| compound | system | method | remark | oxygen-17 quadrupolar coupling C_Q [MHz] |
|---|---|---|---|---|
| amorphous InGaZnO4 of low density (4.75 g/cm³) | O atom (bonded to 1 In and 2 Ga at 1.83 to 2.15 Å), defect-free, quenched sample 8 | r2SCAN with semicore states | such values missed their lab check; a learned potential made the glass | 4.90 |